Computed values

compound & system & method & remark & harmonic wavenumber (intensity-weighted mean) [cm-1] & harmonic wavenumber with D in place of H [cm-1] \\
\hline
α-cristobalite SiO$_2$(101) surface with 4.9 NH$_2$/nm² & band of the Si-N stretch of NH2 bonded to Si (mixed with the motion of the slab's own bonds; 7 modes per cell) at the reacting site before the step N-H* + HfCl4 → N-HfCl3* + HCl, 1.6 nm² cell & r2SCAN+rVV10 & such values missed their lab check in r2SCAN+rVV10; one of several forms of this termination & 900 & 857 \\